When O at an interstitial site in beta-Si₃N₄ (net spin 0 μB at charge 0 and 1 μB at charge -1) is calculated with DD-r2SCAN (remark: a lower electronic state was found; one charge is never the lowest (negative U); such values missed their lab check), the relaxation energy (charge 0, from the geometry of charge -1) is 2.88 eV, the Huang Rhys factor (charge 0, from the geometry of charge -1) is 30, the effective phonon energy (charge 0, along the 0/-1 configuration coordinate) is 94 meV, the relaxation energy (charge -1, from the geometry of charge 0) is 4.03 eV, the Huang Rhys factor (charge -1, from the geometry of charge 0) is 72 and the effective phonon energy (charge -1, along the 0/-1 configuration coordinate) is 55 meV.
We ran DD-r2SCAN on C on Si's site next to Zn on Si's site in diamond cubic Si [Fd-3m] (net spin 1 μB at charge -1 and 0 μB at charge -2) (remark: such values missed their lab check) and found that its relaxation energy (charge -1, from the geometry of charge -2) is 0.13 eV, its Huang Rhys factor (charge -1, from the geometry of charge -2) is 5.5, its effective phonon energy (charge -1, along the -1/-2 configuration coordinate) is 23 meV, its relaxation energy (charge -2, from the geometry of charge -1) is 0.16 eV, its Huang Rhys factor (charge -2, from the geometry of charge -1) is 6.0 and its effective phonon energy (charge -2, along the -1/-2 configuration coordinate) is 27 meV.
When B at an interstitial site in m-HfO₂ (net spin 1 μB at charge -2 and 0 μB at charge -3, in a metastable form at charge -3) is calculated with DFT-HSE06 (remark: one charge is never the lowest (negative U); such values missed their lab check), the relaxation energy (charge -2, from the geometry of charge -3) is 1.04 eV, the Huang Rhys factor (charge -2, from the geometry of charge -3) is 31, the effective phonon energy (charge -2, along the -2/-3 configuration coordinate) is 27 meV, the relaxation energy (charge -3, from the geometry of charge -2) is 1.00 eV, the Huang Rhys factor (charge -3, from the geometry of charge -2) is 30 and the effective phonon energy (charge -3, along the -2/-3 configuration coordinate) is 27 meV.
We ran DFT-HSE06 on Si on Ga's site next to a vacancy of O in InGaZnO4 [P2/m] (with its cations ordered, on the O site with 1 Ga + 3 In neighbours at a mean 2.15 Å, net spin 1 μB at charge +2 and 0 μB at charge +1, in a metastable form at charge +1) (remark: one charge is never the lowest (negative U); the pair isn't bound at some charges; from an extrapolated curve; such values missed their lab check) and found that its relaxation energy (charge +1, from the geometry of charge +2) is 0.66 eV and its Huang Rhys factor (charge +1, from the geometry of charge +2) is 25.
We ran DFT-HSE06 on Be on Ga's site in wurtzite GaN [P63mc] (net spin 1 μB at charge 0 and 0 μB at charge -1) (remark: this level is far from its measurements; from an extrapolated curve; such values missed their lab check) and found that its relaxation energy (charge 0, from the geometry of charge -1) is 0.86 eV and its Huang Rhys factor (charge 0, from the geometry of charge -1) is 23.
When vanadium at the Si position in alpha-quartz SiO₂ (net spin 0 μB at charge +1 and 1 μB at charge 0) is calculated with DFT-HSE06 (remark: such values missed their lab check), the relaxation energy (charge +1, from the geometry of charge 0) is 1.22 eV, the Huang Rhys factor (charge +1, from the geometry of charge 0) is 21, the effective phonon energy (charge +1, along the +1/0 configuration coordinate) is 48 meV, the relaxation energy (charge 0, from the geometry of charge +1) is 1.27 eV, the Huang Rhys factor (charge 0, from the geometry of charge +1) is 22 and the effective phonon energy (charge 0, along the +1/0 configuration coordinate) is 49 meV.
When interstitial Rh in alpha-Al2O3 [R-3c] (net spin 1 μB at charge +2 and 2 μB at charge +1) is calculated with HISS (remark: such values missed their lab check), the relaxation energy (charge +2, from the geometry of charge +1) is 1.67 eV, the Huang Rhys factor (charge +2, from the geometry of charge +1) is 21, the effective phonon energy (charge +2, along the +2/+1 configuration coordinate) is 72 meV, the relaxation energy (charge +1, from the geometry of charge +2) is 1.79 eV, the Huang Rhys factor (charge +1, from the geometry of charge +2) is 23 and the effective phonon energy (charge +1, along the +2/+1 configuration coordinate) is 71 meV.
When Ge at the Zr position in baddeleyite (ZrO₂) (net spin 1 μB at charge +1 and 0 μB at charge 0) is calculated with HISS (remark: such values missed their lab check), the relaxation energy (charge +1, from the geometry of charge 0) is 1.28 eV, the Huang Rhys factor (charge +1, from the geometry of charge 0) is 31, the effective phonon energy (charge +1, along the +1/0 configuration coordinate) is 36 meV, the relaxation energy (charge 0, from the geometry of charge +1) is 1.41 eV, the Huang Rhys factor (charge 0, from the geometry of charge +1) is 32 and the effective phonon energy (charge 0, along the +1/0 configuration coordinate) is 39 meV.
We ran DD-r2SCAN on a Si vacancy in beta-SiC (net spin 1 μB at charge +1 and 0 μB at charge 0) (remark: the same atoms are lower as another defect; may be a broken-symmetry spin state; the spin is unsure; from an extrapolated curve; such values missed their lab check) and found that its relaxation energy (charge +1, from the geometry of charge 0) is 0.17 eV and its Huang Rhys factor (charge +1, from the geometry of charge 0) is 2.4.
When Y at the Hf position in ordered Hf₀.₅Zr₀.₅O₂ [Pc] (net spin 1 μB at charge 0 and 0 μB at charge -1) is calculated with DFT-HSE06 (remark: the same atoms are lower as another defect; from an extrapolated curve; such values missed their lab check), the relaxation energy (charge 0, from the geometry of charge -1) is 1.11 eV and the Huang Rhys factor (charge 0, from the geometry of charge -1) is 34.
We ran DFT-r2SCAN on Ag on Ga's site in β-Ga2O3 [C2/m] (on the Ga site with 6 O neighbours at a mean 2.00 Å, net spin 0 μB at charge +2 and 1 μB at charge +1) (remark: one charge would lose its carrier to a band; from an extrapolated curve; such values missed their lab check) and found that its relaxation energy (charge +2, from the geometry of charge +1) is 0.58 eV and its Huang Rhys factor (charge +2, from the geometry of charge +1) is 12.